Computed values

| Crystal | Symmetry | Case | Method | Remark | Result |
|---|---|---|---|---|---|
| gaseous RuOF3 | - | name: trifluorooxoruthenium | binary-encounter-Bethe (BEB) theory on Hartree-Fock orbitals with an ωB97M-V threshold | not checked against measurements; Hartree-Fock's electronic state may differ from DFT's | peak total electron-impact ionization cross section 7.58 Å²; electron energy at the peak of the ionization cross section 120 eV |
| a-ZrO₂-coated a-Al₂O₃ | - | O atom (bonded to 3 Al at 1.77 to 2.04 Å and 1 Zr at 2.76 Å; 2.4 Å from the defect's centre; 1.6 Å into the amorphous Al2O3 from the interface) at an O vacancy (charge +2; 0.3 Å into the amorphous Al2O3 from the interface) in a stack | HSE06 | one small model of the interface; includes a wider rearrangement of the stack; atoms move off their sites; the defect has rebonded away from its first site | intrinsic-atomic-orbital (IAO) charge of O (ground state) -0.90 e |
| argutite (germanium dioxide) | - | point defect Zr_Ge | r2SCAN | - | Bader charge of the Zr atom (defect charge 0) 2.73 e |
| cobalt disilicide | Fm-3m, cubic | fluorite phase, compressive loading parallel to [111], uniaxial stress condition | r2SCAN | past the first instability in r2SCAN | transverse strain (perpendicular to the load and to [1-10], at 19.3% compressive strain) 6.2 %; transverse strain (perpendicular to the load and to [1-10], at 19.7% compressive strain) 6.5 %; transverse strain (perpendicular to the load and to [1-10], at 20% compressive strain) 6.8 %; transverse strain (perpendicular to the load and to [1-10], at 20.5% compressive strain) 7.1 %; transverse strain (perpendicular to the load and to [1-10], at 21% compressive strain) 7.5 %; transverse strain (perpendicular to the load and to [1-10], at 22% compressive strain) 9.3 % |
| niobium disilicide | P6₂22, hexagonal | (0001) stacking fault, R = 1/6[2-1-10] | PBEsol on r²SCAN geometries | the same calculation in r2SCAN missed its lab check | fault energy 404 mJ/m² |
| SiH₂CH₃ adspecies on the Si-terminated (011) surface of PtSi (cell axes b < a < c) | - | - | rev-vdW-DF2 | - | shortest bond from adsorbate Si to surface Si 2.35 Å; C-H bond length within the adsorbate 1.10 Å; C-Si bond length within the adsorbate 1.88 Å; Si-H bond length within the adsorbate 1.50 Å |
| bare (111)-oriented copper surface | - | Ge atom (bonded to 4 F, and to Cu of the surface) of intact adsorbed GeF4, θ = 1.14 nm⁻² | RPBE ΔSCF on r²SCAN+rVV10 geometries | its lab check passed, but had no case like this; a 3p hole stands in for the 3d one; at best metastable, as a reacted form is lower | core-level Ge 3d5/2 binding energy (from the Fermi level, calibrated to one measured line) 30.09 eV |
| HfN | Fm-3m | randomly placed B atoms on N sites, 12.0 per 100 lattice sites, or 24% of the N sites | PBEsol | - | shortest distance from B to the nearest B 3.21 Å; shortest distance from B to the nearest N 3.16 Å; shortest distance from B to the nearest Hf 2.24 Å; shortest distance from N to the nearest N 3.09 Å; shortest distance from N to the nearest Hf 2.21 Å; shortest distance from Hf to the nearest Hf 3.16 Å |
| (101) surface of α-cristobalite SiO₂ with 4.9 Q³ silanols/nm² | - | gain peak (mostly the O-H stretch of hydrogen-bonded OH bonded to Si) in the infrared difference spectrum (after less before, reacting groups only, field normal to the surface, 20 cm-1 line width) of the step Hf-O-H* + SiH3(NiPr2) → Hf-O-SiH3* + HNiPr2 (earlier: HfCl4 binds at O-H and loses Cl as HCl, then H2O replaces the grafted group's Cl with OH, releasing HCl (three times)), 1.6 nm² surface cell | r²SCAN+rVV10 | not checked against measurements; the product may have lower forms | infrared intensity gained (per cell, as that of one line of the same height) 250 km/mol |
| gaseous SnEt2 | - | name: diethyltin | binary-encounter-Bethe (BEB) theory on Hartree-Fock orbitals with an ωB97M-V threshold | not checked against measurements | electron-impact ionization rate coefficient (Maxwellian electrons, kT = 2 eV) 1e-15 m³/s; electron-impact ionization rate coefficient (Maxwellian electrons, kT = 3 eV) 5.8e-15 m³/s; electron-impact ionization rate coefficient (Maxwellian electrons, kT = 5 eV) 2.9e-14 m³/s; electron-impact ionization rate coefficient (Maxwellian electrons, kT = 10 eV) 1.3e-13 m³/s |
| the reaction CH3CH(CH3)OH* → CH3CH(CH3)O* + H* on Si-terminated C49-TiSi2(021) (axes a < c < b) | - | - | rev-vdW-DF2 | this method missed its lab check | activation barrier from the adsorbed reactant 0.38 eV; energy of the transition state relative to the gas-phase reactant -0.28 eV |
| gallium arsenide | F-43m, cubic | substitutional Si on the Ga sublattice at an anti-phase boundary on (110), after shear displacement parallel to the boundary plane, starting from the ideal structure, defect charge q = +1 | r²SCAN (VASP) | - | Bader charge of Si (on the site nearest the fault plane) 0.8 e; shortest Si-As distance (on the site nearest the fault plane) 2.391 Å; displacement of Si off its site (on the site nearest the fault plane) 0.05 Å; Bader charge of Si (far from the fault) 1.1 e; shortest Si-As distance (far from the fault) 2.389 Å; displacement of Si off its site (far from the fault) 0.01 Å |
| reaction MoO2Br2(g) + 3 SiH3CH3(g) → MoSi2(s) + SiBr2(g) + 2 CO(g) + 15/2 H2(g) + CH3(g) | - | - | rev-vdW-DF2 | this method missed its lab check, putting depositions too far uphill | electronic reaction energy 5.83 eV; reaction free energy with each gas at 1 bar (200 °C) 0.64 eV; reaction free energy with each gas at 1 bar (300 °C) -0.25 eV; reaction free energy with each gas at 1 bar (400 °C) -1.16 eV |
| interstitial carbon near the interfaces of SiO₂ on the polar basal faces of 4H-SiC | - | a-SiO₂/4H-SiC(000-1) C-face, interface 2, 0.9 Å into the a-SiO₂, q = +1: 2 O + 1 Si neighbours, q = -2: 2 O + 2 Si neighbours | HSE06 | one site in one model; the defect moves or rebonds away from this site | net spin moment (charge state -2) 0.00 μB; length of the C atom's shortest bond, to O (charge state -2) 1.418 Å; intrinsic atomic orbital (IAO) charge of the C atom (charge state -2) -0.16 e |
| monoclinic HfO2 | P21/c | Al on Hf's site next to Sn on Hf's site, charge -1, atom: O with 1 Al at 1.92 Å, 1 Sn at 2.07 Å and 1 Hf at 2.14 Å, 1.9 Å from the defect | r2SCAN | - | Bader charge of O (ground state) -1.40 e; change in the Bader charge of O (from the perfect crystal) -0.11 e |
| a-Al₂O₃ (7.2 OH/nm²) | - | Mo(C6H6)2 adsorbed on a full inhibitor layer of acetic acid (bound by AcOH + OH* → C2H3O2* + H2O; 5.4 per nm²), less one molecule per cell,, surface cell area 1.11 nm² | transition-state theory on HSE06-D3(BJ)//r²SCAN+rVV10 | not checked against measurements; a structure isn't fully relaxed; one patch of a glass that a learned potential made; the reference layer relaxed to a lower form; the slab has a lower form; with estimated vibrations | Arrhenius activation energy of molecular desorption (250 °C) 0.68 eV; log10 of the rate constant of molecular desorption in s⁻¹ (150 °C) 8.3; log10 of the rate constant of molecular desorption in s⁻¹ (250 °C) 9.9; log10 of the rate constant of molecular desorption in s⁻¹ (350 °C) 10.9 |
| polar orthorhombic (Pca21) ZrO₂ with Sr on 3.12% of the cation sites and compensating vacancies on 1.56% of the O sites | - | (111) film, -2% biaxial strain, Zr₃₁SrO₆₃ SQS cell, homogeneous polarization switching via Pbcm with O crossing the cation planes | r²SCAN+rVV10 | this method missed its lab check; real films switch at far lower fields | intrinsic coercive field from the path's steepest slope (forward) 13.4 MV/cm; intrinsic coercive field from the path's steepest slope (backward) 15.0 MV/cm |
| amorphous In-Ga-Zn oxide (In:Ga:Zn = 2:1:3) | - | In atom (bonded to 6 O; 3.81 Å from the defect) at interstitial H (charge -1; as H on metal; nearest metals Zn at 1.7 Å, In at 2.0 Å, Zn at 3.0 Å, In at 3.0 Å and Zn at 3.5 Å) | r2SCAN | not checked against measurements; a learned potential made the glass; usually not the lowest form at this charge; without the cell's charged background, about 0.2 eV higher per unit of positive charge; with the core hole its sign may differ | initial-state In 1s binding-energy shift (relative to its element's mean in the defect-free film) 0.03 eV; initial-state In 1s binding-energy shift (relative to the same atom without the defect) -0.04 eV |
| hafnon (hafnium silicate) | - | point defect V_Si, total magnetic moment 4 μB for q = +2 and 3 μB for q = +1, metastable configuration at q = +1 | HISS | the same atoms are lower as another defect; this method missed its lab check | transition level above valence band (+2/+1) 1.16 eV; transition level below conduction band (+2/+1) 7.05 eV |
| yttrium- and gallium-doped Pca2_1 ZrO₂ with the two dopants on 3.12% and 3.12% of the cation sites respectively and 1.56% of the O sites vacant for charge compensation | - | σ = 0, single SQS configuration, Zr₃₀YGaO₆₃ | HSE06 | not checked against measurements | Hill bulk modulus 201 GPa; Hill shear modulus 97 GPa |
| rutile TiO₂/HfO₂ (100) superlattice | - | 3/1 cation-plane sequence, zero-stress P2 structure, undistorted rutile reference frame | r²SCAN+rVV10 | not checked against measurements; undoped rutile TiO2 comes out much too soft | mean polar displacement of Ti along a 0.000 Å; mean polar displacement of Ti along b 0.000 Å; mean polar displacement of Ti along c 0.111 Å |
| the reaction SiHCl3* → SiHCl2* + Cl* on Ni-terminated δ-Ni2Si(100) (axes b < a < c) | - | - | harmonic transition-state theory on RPBE//rev-vdW-DF2 | it probably has a faster way to split | log10 of the forward rate constant in s⁻¹ (200 °C) 9.1; log10 of the forward rate constant in s⁻¹ (300 °C) 9.7; log10 of the forward rate constant in s⁻¹ (400 °C) 10.1; log10 of the backward rate constant in s⁻¹ (300 °C, per site at unit coverages) 6.2; log10 of the reaction probability per collision from the gas (300 °C) -1.7 |
| interstitial H in the +1 charge state bonded to N at a (11-20) 180° domain wall in wurtzite-phase AlN | - | one defect of charge +1 per 107 Å² of armchair inversion boundary | PBEsol on r²SCAN+rVV10 geometries | not checked against measurements; the defect partly reverses its neighbours; uncorrected for its images' field, which can attract the wall | binding energy to the wall (positive if they attract) 0.464 eV; size of its energy difference between the two domains 0.000 eV |
| amorphous InGaZnO₄ with a low mass density of 4.75 g cm⁻³ | - | H atom (neighbours Zn at 1.55 Å (which has 2 O); nearest O at 2.78 and 2.85 Å) at interstitial H (charge -1; as H on metal; nearest metals Zn at 1.6 Å, In at 2.5 Å, Zn at 2.7 Å, Zn at 3.0 Å and In at 3.1 Å) | r2SCAN | such values missed their lab check, which had only other elements; a learned potential made the glass; usually not the lowest form at this charge; includes a lasting rearrangement of the glass | quadrupole coupling C_Q of ²H 0.073 MHz; field-gradient asymmetry η 0.08 |